Computed values

Within RPBE + transition-state theory with r²SCAN vibrations, monoclinic CuAl (C2/m) (0.2 at.% excess Al, cell with β = 125°) (remark: the same calculation in r2SCAN missed its lab check on diffusion in compounds; leaves out a mechanism that could be faster; a lower path may exist) is found to have a Arrhenius activation energy at 300 °C of the net-transport (not tracer) diffusivity of Al (along c) of 1.58 eV, a log10 of the net-transport (not tracer) diffusivity of Al in cm²/s at 100 °C (along c) of -21.7, a log10 of the net-transport (not tracer) diffusivity of Al in cm²/s at 300 °C (along c) of -15.0 and a log10 of the net-transport (not tracer) diffusivity of Al in cm²/s at 400 °C (along c) of -12.9.

A Ga atom (bonded to 4 O; 3.20 Å from the defect) at interstitial H (charge -1; as H on metal; nearest metals Zn at 1.7 Å, In at 1.9 Å, Zn at 2.6 Å, Ga at 2.8 Å and Ga at 3.0 Å) in InGaZnO4 (amorphous, quench rate = 270 K/ps) was studied in r2SCAN (remark: not checked against measurements; a learned potential made the glass; usually not the lowest form at this charge; without the cell's charged background, about 0.2 eV higher per unit of positive charge; with the core hole its sign may differ), where its initial-state Ga 1s binding-energy shift (relative to its element's mean in the defect-free film) equals -0.03 eV and its initial-state Ga 1s binding-energy shift (relative to the same atom without the defect) equals -0.26 eV.

A Ti atom (bonded to 6 N at 1.89 to 2.28 Å; bonded to the added N; in the electrode's outer plane against the amorphous HfO2) at N on O's site (2.0 Å into the amorphous HfO2 from the electrode's outer plane) in a stack of a-HfO2/a-SiO2 capacitor with TiN(001) top and bottom electrodes and an extra 1.7 O atoms per nm² was studied in LAK ΔSCF on r²SCAN geometries (remark: atoms' shifts narrowly missed their lab check; one small model of the interface), where its core-level Ti 2p binding-energy shift (relative to the same atom without the defect) equals 0.27 eV.

the gas-phase dissociative electron attachment e⁻ + SiH2F(NsBu2) → SiH2F⁻ + NsBu2 was studied in B2GP-PLYP-D3(BJ)//ωB97X-D3(BJ) (remark: not checked against measurements), where its thermochemical threshold energy at 0 K equals 2.81 eV.